Calculated properties

We ran PBEsol ΔSCF on r2SCAN+rVV10 geometries on a surface Ta atom (bonded to 5 N, and to O of the adsorbate; 0.6 Å below the adsorbate-free surface's top heavy atom; one of 4 alike) beside intact adsorbed dicobalt hexacarbonyl tert-butylacetylene on distorted cubic TaN(100) without adsorbates (θ = 0.65 nm⁻²) (remark: its lab check passed, but had no case like this; the thin slab distorts; the surface is metastable, as it has a lower form; a lower magnetic state wasn't used; partly dissociated, with a bond stretched by over 18%; the slab is probably too thin, so it may be 0.4 eV off) and found that its Ta 4f7/2 CLS relative to the substrate component is -0.01 eV.